formula	system	method	remark	result
gas-phase reaction cyclo[C(CH3)CH2CH2CHCHCH] → cyclo[C(CH3)CHCH2CHCHCH] + H	-	CCSD(T)//PBE0-D3(BJ)	not checked against measurements	ΔH_rxn at 298 K 322.3 kJ mol⁻¹
Ba-doped SrTiO3 perovskite (1 Ba replacing Sr per 4 f.u.)	(001) film clamped to the lattice of SrRuO3, space group Pm, pseudocubic axes a ≤ b	GGA-PBEsol	not checked against measurements; for one orientation of the dopants	unit cell parameter a 3.900 Å; b-axis lattice constant 3.900 Å; c-axis length 3.940 Å; volume per f.u. 59.94 Å³; mean octahedron–anion–octahedron bond angle 175.3 degrees; max. cell-angle deviation from 90° 0.1 degrees